DFT results

RPBE ΔSCF on r2SCAN+rVV10 geometries gives a surface Mo atom (bonded to 10 Mo, and to O and Mo of the adsorbate; level with the adsorbate-free surface's top heavy atom) beside intact adsorbed MoO2Cl2 on uncovered (110) face of molybdenum (areal coverage of 0.89 per square nanometer) (remark: its lab check passed, but had no case like this; partly dissociated, with a bond stretched by over 18%; at best metastable, as a reacted form is lower) an E_B(Mo 3d5/2) (E_F = 0, calibrated to one experimental line) of 227.77 eV and a Mo 3d5/2 BE shift from the substrate signal of -0.12 eV.